Compound  Space group  Functional  Formation energy [eV per atom]
Y2ScAlN4  Pmmm  PBEsol  -1.51
cubic NiAlSn  F4̄3m  r²SCAN  -0.35